DFT results

Q: What does LAK on r2SCAN geometries give for an O atom (bonded to 2 In, 1 Ga and 1 Zn at 1.88 to 2.61 Å) in a-In–Ga–Zn–O with cation ratio In:Ga:Zn = 1:1:2 (pristine structure from quench run 8) (remark: such values missed their lab check; a learned potential made the glass)?
A: The ¹⁷O NMR quadrupolar coupling parameter C_Q is 2.88 MHz.